First-principles data

Formula & Space group & Case & Functional & Remark & Result \\
\hline
dried a-SiO$_2$ with strained, exposed Si atoms and 1.4 free OH groups per nm² & - & Cl atom (bonded to Hf; one of 4 alike) of intact adsorbed HfCl4, surface coverage 0.69 nm⁻² & HSE06 ΔSCF on r2SCAN+rVV10 geometries & its lab check passed, but had no case like this; one small patch, and a learned potential made the glass; the surface is metastable, as it has a lower form; at best metastable, as a reacted form is lower & core-level Cl 2p3/2 binding energy (from the vacuum level of the adsorbate-free surface, calibrated to one measured line) 204.99 eV \\
clean Ru(0001) & - & inhibitor layer of 1-octanethiol (bound by OctSH → C8H17S* + ½ H2), lateral cell area: 1.57 nm² & optB88-vdW//r2SCAN+rVV10 & r2SCAN+rVV10 missed its lab check on layers' densities and losses & reaction energy per added molecule (from 0 to 0.6 per nm²) -3.08 eV; reaction energy per added molecule (from 0.6 to 1.3 per nm²) -3.17 eV; reaction energy per added molecule (from 1.3 to 1.9 per nm²) -2.92 eV; reaction energy per added molecule (from 1.9 to 2.5 per nm²) -2.03 eV; reaction energy per added molecule (from 2.5 to 3.2 per nm²) -2.94 eV; reaction energy per added molecule (from 3.2 to 3.8 per nm²) -2.79 eV \\
amorphous phase of InGaZnO$_4$ (270 K/ps quench) & - & In atom (bonded to 6 O at 2.12 to 2.33 Å), pristine, quenched model 5 & r2SCAN with semicore states & such values missed their lab check, which had only other elements; a learned potential made the glass & quadrupole coupling C_Q of ¹¹⁵In -216 MHz \\
gas-phase reaction Co(C2Me2)(CO)2(NO) → Co(C2Me2)(CO)(NO) + CO & - & C2Me2: 2-butyne & a collision-limit estimate on ωB97M(2)//PBE0-D3(BJ) & not checked against measurements; the functionals disagree widely & log10 of an upper bound on the high-pressure rate constant in s⁻¹ (200 °C) 4.2; log10 of an upper bound on the high-pressure rate constant in s⁻¹ (300 °C) 6.4; log10 of an upper bound on the high-pressure rate constant in s⁻¹ (400 °C) 8.0 \\
MgAl$_2$O$_4$ in non-crystalline form & - & reaction Mg-O + H2O → Mg-OH + H-O of one molecule with one Mg-O bond, for cleavage of one typical Mg–O bond of length 2.05 Å, Mg center bound to 5 O, departing O bound to 3 Al and 1 Mg, angles at O of 96°, 111° and 114° to the bond & PBE0-D3(BJ) on r2SCAN+rVV10 geometries & the same calculation in r2SCAN+rVV10 missed its lab check on reaction energies; a learned potential made the glass; other bonds change too; the search is unsure in glasses with a metal; the attacked bond doesn't fully break & reaction energy (from the free gas and the empty glass, negative if favourable) 0.58 eV \\
Sc$_2$Ru$_{12}$P$_7$ & #174 & r2SCAN-relaxed structure & LAK & - & mean Fermi velocity 2.45 ×10⁵ m/s \\
Si(100) 2×1 with both atoms of every dimer bearing one Cl & - & etch step (*Ge)2(*GeCl)SiCl + Cl(g) → (*Ge)2SiCl2 + *GeCl• (Cl• breaking the Si-Ge dimer bond, from the Si side; Ge in place of three of the site's Si neighbours), lateral cell area of 1.18 nm² & rev-vdW-DF2//r2SCAN+rVV10 & r2SCAN+rVV10 missed its lab check on barriers; a structure isn't fully relaxed; its electronic state is in doubt; other bonds change too; semilocal DFT tends to lower or remove radicals' barriers; the etchant has already bound at the start; the saddle may be that of another motion & activation barrier (from an intermediate) 0.24 eV \\
a free-standing (-101) film of 8 cation layers cut from monoclinic (P21/c) HfO2 & - & with 2 H2O taken up on each face per 35 Å² cell & r2SCAN+rVV10 & this method missed its lab check & surface energy (mean of both faces, relative to the crystal and free H2O at 0 K) 0.24 J/m²; energy change from the bare film (per H2O taken up, negative if favorable) -1.742 eV \\
gaseous Rh(MeCp)2⁻ & - & triplet, anion of: bis(methylcyclopentadienyl)rhodium & ωB97M-V//ωB97X-D3(BJ) & a ground state's spin is unsure & electronic energy of the singlet relative to the triplet 0.18 eV \\
fragmentation of the adsorbed Al(acac)Cl complex into surface-bound AlCl and acac species on IrAl(110) terminated by a layer of aluminum and iridium atoms & - & acac: acetylacetonate & optB88-vdW//rev-vdW-DF2 & this method puts whole depositions too far uphill & reaction energy (each species adsorbed separately) 0.98 eV \\
the intermediate in the aqueous cleavage of the Si-N bond of SiH3-NHSiH3 (a cluster model of hydrogen-rich nitride or polysilazane) by OH⁻ & - & 3 further explicit waters, etchant at 1 mol/L, associative path; at this point: adduct & ωB97M-V/SMD//B3LYP-D4 & - & Si-N Wiberg bond order (bond to the leaving group) 0.72; intrinsic atomic orbital charge on the central Si 0.98 e; intrinsic atomic orbital charge on the leaving N -1.16 e; Si-O Wiberg bond order (new bond) 0.40 \\
gas-phase oxidative addition Ir(C2H4)Cp + H2O → IrH(C2H4)Cp(OH) & - & - & transition-state theory with Eckart tunneling on CCSD(T)//ωB97X-D3(BJ) & the same calculation in ωB97M-V missed its lab check on rates; may be far slower at low pressure; its basis overbinds saddles with such heavy atoms, so the barrier is probably too low & log10 of the rate constant in cm³ molecule⁻¹ s⁻¹ (100 °C, high-pressure limit) -14.7; log10 of the rate constant in cm³ molecule⁻¹ s⁻¹ (200 °C, high-pressure limit) -14.5; log10 of the rate constant in cm³ molecule⁻¹ s⁻¹ (300 °C, high-pressure limit) -14.3; log10 of the rate constant in cm³ molecule⁻¹ s⁻¹ (400 °C, high-pressure limit) -14.2 \\